Computed values

triclinic C11H7NO2 (space group P-1) was studied in r2SCAN+rVV10, where its electron occupation of the 2p subshell per nitrogen atom equals 3.2 and its N 2p-band center vs. VBM (occupied states) equals -5.50 eV.
Within r2SCAN+rVV10, cubic Cs2LiLaAt6 (space group Fm-3m) is found to have an electron occupation of the 6p subshell per astatine atom of 5.5 and an At 6p-band center vs. VBM (occupied states) of -1.30 eV.
monoclinic Zn3TeS2 (space group Cc) was studied in DFT-r2SCAN, where its electron occupation of the 3p subshell per sulfur atom equals 5.2 and its S 3p-band center vs. VBM (occupied states) equals -3.12 eV.
NaMg2V3O10 (space group P-1) was studied in DFT-r2SCAN, where its electron occupation of the 3d subshell per vanadium atom equals 2.9, its V 3d-band center vs. VBM (occupied states) equals -3.19 eV, its electron occupation of the 2p subshell per oxygen atom equals 4.9 and its O 2p-band center vs. VBM (occupied states) equals -2.16 eV.
La6Au2In (space group Immm) was studied in DFT-r2SCAN, where its electron occupation of the 5s subshell per indium atom equals 1.2, its normalized first moment of the occupied In 5s projected density of states about E_F equals -5.36 eV, its electron occupation of the 5p subshell per indium atom equals 2.3 and its normalized first moment of the occupied In 5p projected density of states about E_F equals -1.38 eV.
Within DFT-r2SCAN, Ca3YIn2 (space group Pmc21) is found to have an electron occupation of the 4d subshell per yttrium atom of 1.9, a normalized first moment of the occupied Y 4d projected density of states about E_F of -1.16 eV, an electron occupation of the 5s subshell per indium atom of 1.5, a normalized first moment of the occupied In 5s projected density of states about E_F of -5.27 eV, an electron occupation of the 5p subshell per indium atom of 3.3 and a normalized first moment of the occupied In 5p projected density of states about E_F of -1.14 eV.
orthorhombic BaGdCuSe2S (space group Cmcm) was studied in r2SCAN+rVV10, where its electron occupation of the 5p subshell per barium atom equals 6.0, its Ba 5p-band center vs. VBM (occupied states) equals -12.88 eV, its electron occupation of the 5d subshell per gadolinium atom equals 2.0, its electron occupation of the 4f subshell per gadolinium atom equals 7.1, its Gd 4f-band center vs. VBM (occupied states) equals -4.73 eV and its electron occupation of the 3d subshell per copper atom equals 9.8.
SrScTiPt2 (space group I-4m2) was studied in DFT-r2SCAN, where its electron occupation of the 3d subshell per scandium atom equals 1.9, its normalized first moment of the occupied Sc 3d projected density of states about E_F equals -2.48 eV, its electron occupation of the 3d subshell per titanium atom equals 2.9, its normalized first moment of the occupied Ti 3d projected density of states about E_F equals -1.87 eV, its electron occupation of the 5d subshell per platinum atom equals 9.0 and its normalized first moment of the occupied Pt 5d projected density of states about E_F equals -3.97 eV.
Within r2SCAN+rVV10, rhombohedral TlSrTeI (space group R3m) is found to have an electron occupation of the 6s subshell per thallium atom of 1.9, a Tl 6s-band center vs. VBM (occupied states) of -4.45 eV, an electron occupation of the 6p subshell per thallium atom of 1.1, an electron occupation of the 5s subshell per tellurium atom of 1.8, a Te 5s-band center vs. VBM (occupied states) of -9.83 eV and an electron occupation of the 5p subshell per tellurium atom of 4.9.
rhombohedral BaAg8Te6 (space group R-3) was studied in r2SCAN+rVV10, where its electron occupation of the 4d subshell per silver atom equals 9.9, its normalized first moment of the occupied Ag 4d projected density of states about E_F equals -4.16 eV, its electron occupation of the 5p subshell per barium atom equals 6.0, its normalized first moment of the occupied Ba 5p projected density of states about E_F equals -13.15 eV, its electron occupation of the 5s subshell per tellurium atom equals 1.9 and its normalized first moment of the occupied Te 5s projected density of states about E_F equals -10.88 eV.
orthorhombic CsCdP3O9 (space group Pnma) was studied in DFT-r2SCAN, where its electron occupation of the 2p subshell per oxygen atom equals 5.1 and its O 2p-band center vs. VBM (occupied states) equals -2.80 eV.
monoclinic LiAcUO5 (space group C2/c) was studied in DFT-r2SCAN, where its electron occupation of the 6d subshell per actinium atom equals 1.0, its Ac 6d-band center vs. VBM (occupied states) equals -2.48 eV, its electron occupation of the 5f subshell per actinium atom equals 0.4, its Ac 5f-band center vs. VBM (occupied states) equals -1.86 eV, its electron occupation of the 6d subshell per uranium atom equals 1.7 and its U 6d-band center vs. VBM (occupied states) equals -3.27 eV.
K2SeBr6 (space group Fm-3m) was studied in r2SCAN+rVV10, where its electron occupation of the 3p subshell per potassium atom equals 6.0, its K 3p-band center vs. VBM (occupied states) equals -12.39 eV, its electron occupation of the 4p subshell per selenium atom equals 3.2, its electron occupation of the 4p subshell per bromine atom equals 5.4 and its Br 4p-band center vs. VBM (occupied states) equals -1.40 eV.
monoclinic ZrNb2Te6 (space group C2/m) was studied in r2SCAN+rVV10, where its electron occupation of the 5p subshell per tellurium atom equals 4.2 and its normalized first moment of the occupied Te 5p projected density of states about E_F equals -2.88 eV.
cubic Ru2HfIn (space group Fm-3m) was studied in DFT-r2SCAN, where its electron occupation of the 4d subshell per ruthenium atom equals 7.5, its normalized first moment of the occupied Ru 4d projected density of states about E_F equals -1.72 eV, its electron occupation of the 5d subshell per hafnium atom equals 2.8, its normalized first moment of the occupied Hf 5d projected density of states about E_F equals -2.27 eV, its electron occupation of the 5s subshell per indium atom equals 1.0 and its normalized first moment of the occupied In 5s projected density of states about E_F equals -6.20 eV.
orthorhombic K2CuTaS4 (space group Fddd) was studied in r2SCAN+rVV10, where its electron occupation of the 3p subshell per potassium atom equals 6.0, its K 3p-band center vs. VBM (occupied states) equals -13.48 eV, its electron occupation of the 3d subshell per copper atom equals 9.7, its Cu 3d-band center vs. VBM (occupied states) equals -1.75 eV, its electron occupation of the 5d subshell per tantalum atom equals 3.8 and its electron occupation of the 3p subshell per sulfur atom equals 4.8.